First-principles data

baddeleyite-type hafnium oxide, F incorporated on the O sublattice neighboring Si incorporated on the Hf sublattice (FO–SiHf), charge -1, on the O site with 4 Hf at 2.14 to 2.25 Å, atom: F with 3 Hf at 2.17 to 2.27 Å, 3 O at 2.41 to 2.56 Å and 1 Si at 2.69 Å, part of the defect / PBEsol ΔSCF on r2SCAN geometries (remark: such values missed their lab check, which had only other elements) / core-level F 1s binding-energy shift (relative to F on O's site at charge +1): -0.84 eV
a-Al2O3 with F coverage of 7.2 nm⁻², F atom (bonded to H, and to Al of the surface; donating an H bond to F) of intact adsorbed HF, θ = 0.90 nm⁻² / PBEsol ΔSCF on r2SCAN+rVV10 geometries (remark: not checked against measurements; one small patch, and a learned potential made the glass; the surface is metastable, as it has a lower form; at best metastable, as a reacted form is lower; a bond of the surface opens) / core-level F 1s binding-energy shift (relative to F bonded to H in gaseous HF): -0.24 eV
quartz (silica) (space group P3221), S incorporated on the O sublattice neighboring F in an interstitial position (S_O–F_i), charge +1, atom: F with 1 S at 1.63 Å, part of the defect / HSE06 ΔSCF on r2SCAN geometries (remark: such values missed their lab check, which had only other elements) / core-level F 1s binding-energy shift (relative to F on O's site at charge +1): -2.12 eV